We ran transition-state theory on r²SCAN+rVV10 on tricarbonyl(1,3-cyclohexadiene)ruthenium adsorbed on a full inhibitor layer of acetylacetone (enol) (bound by Hacac → C5H7O2* + ½ H2; 3.4 per nm²) on TiN(100) (clean surface) (1.78 nm² periodic slab, gas held at 10 Pa) (remark: not checked against measurements; its electronic state is in doubt; with estimated vibrations) and found that its log10 of the equilibrium fractional coverage by the intact molecule at 250 °C, ignoring reactions is -9.7.
When H2O adsorbed on a full inhibitor layer of methanesulfonic acid (bound by MeSO3H → CH3SO3* + ½ H2; 6.1 per nm²) on bare tungsten(110) (1.48 nm² periodic slab, gas held at 10 Pa) is calculated with transition-state theory on r²SCAN+rVV10 (remark: this method missed its lab check on layers' densities and losses; includes a rearrangement of the surface), the log10 of the equilibrium fractional coverage by the intact molecule at 250 °C, ignoring reactions is -0.2.
When tricarbonyl(trimethylenemethane)ruthenium adsorbed on a full inhibitor layer of bis(dimethylamino)dimethylsilane (bound by SiMe2(NMe2)2 → SiC4H12N* + C2H6N*; 1.3 per nm²) on clean (001) surface of C54-TiSi2 (1.57 nm² periodic slab, gas held at 10 Pa) is calculated with transition-state theory on optB88-vdW//r²SCAN+rVV10 (remark: not checked against measurements; the slab has a lower form; with estimated vibrations), the log10 of the equilibrium fractional coverage by the intact molecule at 250 °C, ignoring reactions is -4.7.
We ran transition-state theory on rev-vdW-DF2//r²SCAN+rVV10 on SiH3Cl adsorbed on a-Si3N4 surface bearing 4.3 NH2 groups and 4.3 NH groups per nm² (1.16 nm² periodic slab, gas held at 10 Pa) (remark: not checked against measurements; one patch of a glass that a learned potential made; the slab has a lower form) and found that its log10 of the equilibrium fractional coverage by the intact molecule at 250 °C, ignoring reactions is -6.1.
We ran transition-state theory on rev-vdW-DF2//r²SCAN+rVV10 on H2 adsorbed on a full inhibitor layer of 3-hexyne (bound by hexyne → C6H9* + ½ H2; 2.7 per nm²) on bare copper(111) (1.48 nm² periodic slab, gas held at 10 Pa) (remark: r2SCAN+rVV10 missed its lab check on layers' densities and losses) and found that its log10 of the equilibrium fractional coverage by the intact molecule at 250 °C, ignoring reactions is -8.5.
We ran transition-state theory on r²SCAN+rVV10 on trichloro(cyclopentadienyl)hafnium adsorbed on a full inhibitor layer of aniline (bound by aniline → C6H6N* + ½ H2; 1.9 per nm²) on bare Ru(0001) (1.57 nm² cell, gas at 10 Pa) (remark: not checked against measurements; with estimated vibrations) and found that its log10 of the equilibrium fractional coverage by the intact molecule at 250 °C, ignoring reactions is 0.0.
We ran transition-state theory on optB88-vdW//r²SCAN+rVV10 on (cyclopentadienyl)tris(dimethylamido)hafnium adsorbed on a full inhibitor layer of HCOOH (bound by HCOOH + OH* → CHO2* + H2O; 4.1 per nm²) on amorphous SiO2 with 4.1 OH per nm² (1.45 nm² cell, gas at 10 Pa) (remark: not checked against measurements; one patch of a glass that a learned potential made; the slab has a lower form; with estimated vibrations) and found that its log10 of the equilibrium fractional coverage by the intact molecule at 250 °C, ignoring reactions is -7.5.
When tricarbonyl(trimethylenemethane)ruthenium adsorbed on a-Ta2O5 slab with 4.7 surface OH per nm² (1.27 nm² periodic slab, gas held at 10 Pa) is calculated with transition-state theory on r²SCAN+rVV10 (remark: not checked against measurements; one patch of a glass that a learned potential made; the slab has a lower form), the log10 of the equilibrium fractional coverage by the intact molecule at 250 °C, ignoring reactions is -5.1.
When H2 adsorbed on a full inhibitor layer of pyrrole (bound by pyrrole → C4H4N* + ½ H2; 4.6 per nm²) on bare Mo(110) (1.54 nm² cell, gas at 10 Pa) is calculated with transition-state theory on r²SCAN+rVV10 (remark: this method missed its lab check on layers' densities and losses), the log10 of the equilibrium fractional coverage by the intact molecule at 250 °C, ignoring reactions is -7.7.
When MoO2Cl2 adsorbed on a full inhibitor layer of tris(dimethylamino)(methyl)silane (bound by SiMe(NMe2)3 + H* → SiC5H15N2* + C2H7N; 1.8 per nm²) on a-Al2O3 slab with 7.2 surface OH per nm² (1.11 nm² periodic slab, gas held at 10 Pa) is calculated with transition-state theory on r²SCAN+rVV10 (remark: not checked against measurements; one patch of a glass that a learned potential made; the slab has a lower form; with estimated vibrations), the log10 of the equilibrium fractional coverage by the intact molecule at 400 °C, ignoring reactions is -4.6.
When MoO2Cl2 adsorbed on a full inhibitor layer of (dimethylamino)trimethylsilane (bound by SiMe3(NMe2) + H* → SiC3H9* + C2H7N; 3.4 per nm²), less one molecule per cell, on a-TiO2 slab with 4.1 surface OH per nm² (1.46 nm² periodic slab, gas held at 10 Pa) is calculated with transition-state theory on optB88-vdW//r²SCAN+rVV10 (remark: not checked against measurements; one patch of a glass that a learned potential made; with estimated vibrations), the log10 of the equilibrium fractional coverage by the intact molecule at 400 °C, ignoring reactions is -8.3.
We ran transition-state theory on r²SCAN+rVV10 on tris(acetylacetonato)ruthenium adsorbed on amorphous MoO3 with 4.1 OH/nm² (model of the native oxide on Mo) (1.46 nm² periodic slab, gas held at 10 Pa) (remark: not checked against measurements; an electron probably moves on adsorption; one patch of a glass that a learned potential made; the adsorbed molecule is an ion) and found that its log10 of the equilibrium fractional coverage by the intact molecule at 250 °C, ignoring reactions is -0.1.
When tetrakis(dimethylamido)zirconium adsorbed on hydroxylated m-ZrO2(-111) slab carrying 4.5 bridging OH per nm² (1.33 nm² periodic slab, gas held at 10 Pa) is calculated with transition-state theory on rev-vdW-DF2//r²SCAN+rVV10 (remark: not checked against measurements; includes a rearrangement of the surface), the log10 of the equilibrium fractional coverage by the intact molecule at 250 °C, ignoring reactions is -0.1.
When SiH2Cl2 adsorbed on Si0.5Ge0.5(100)-(2×1):H (1 H per dimer atom) (1.22 nm² periodic slab, gas held at 10 Pa) is calculated with transition-state theory on r²SCAN+rVV10 (remark: not checked against measurements; one random arrangement of the alloy), the log10 of the equilibrium fractional coverage by the intact molecule at 250 °C, ignoring reactions is -9.5.
We ran transition-state theory on HSE06-D3(BJ)//r²SCAN+rVV10 on GeH4 adsorbed on amorphous Si2N2O slab bearing NH2 (1.7 nm⁻²), OH (3.4 nm⁻²) and NH (3.4 nm⁻²) (1.18 nm² periodic slab, gas held at 10 Pa) (remark: not checked against measurements; one patch of a glass that a learned potential made; the slab has a lower form) and found that its log10 of the equilibrium fractional coverage by the intact molecule at 250 °C, ignoring reactions is -7.5.
We ran transition-state theory on ωB97M-V//r²SCAN+rVV10 on PCl3 adsorbed on a-HfO2 slab with 6.7 surface OH per nm² (1.19 nm² periodic slab, gas held at 10 Pa) (remark: not checked against measurements; one patch of a glass that a learned potential made) and found that its log10 of the equilibrium fractional coverage by the intact molecule at 250 °C, ignoring reactions is -4.7.